Compound  Space group  System  Method  Remark  Result
Cu2Co2TiSnSe8  #12  -  PET-OMat-S (machine-learned potential)  -  Hill-averaged shear modulus GH 30.52 GPa; Hill Young's modulus EH 80.35 GPa; highest Γ-point phonon frequency of the simulation cell 264.8 cm^-1; Poisson's ratio (Voigt–Reuss–Hill average) 0.316; polycrystalline longitudinal sound velocity 4.327 km/s; transverse elastic wave velocity in the polycrystal 2.244 km/s
RuWO5  #38  Se atom occupying an O lattice site (next to 2 Ru and 1 W), on 1 of 20 sublattice sites  r²SCAN  doubtful: two programs disagree under PBEsol  ΔE_sub 3.53 eV